DFT results

PET-OMat-S (machine-learned potential) gives In2GaAsSb2 (#44) an atomic volume of 31.9 Å³ per atom.

SevenNet-0 (machine-learned potential) predicts that Na4IrO4 (#87) (-3.6% uniaxial strain along [110]) has an atomic volume of 13.8 Å³ per atom.

PBEsol gives TiNbN2 (#123) (+0.5% uniaxial strain along [001]) an atomic volume of 10.0 Å³ per atom.

PBE gives Ti2Zn3Sb4 (#215) (at 1 GPa) an atomic volume of 26.7 Å³ per atom.

SevenNet-l3i5 (machine-learned potential) gives Li2NiAlO4 (#12) an atomic volume of 8.4 Å³ per atom.

SevenNet-0 (machine-learned potential) predicts that LaBrCl2 (#6) (-3% uniaxial strain along [100]) has an atomic volume of 28.5 Å³ per atom.

PBEsol predicts that ordered Sn1.5Si0.5C3 (#160) has an atomic volume of 13.2 Å³ per atom.

PBEsol predicts that Co3Ge2Se2 (#166) (+1.2% uniaxial strain along [0001]) has an atomic volume of 14.3 Å³ per atom.